DFT results

Within mBJ, Ga substituting for Mg in CdMgO2 (P3m1) (1 in 9) is found to have a calculated widest gap near the Fermi level of 2.048 eV and a calculated gap between filled and empty levels of 0.000 eV.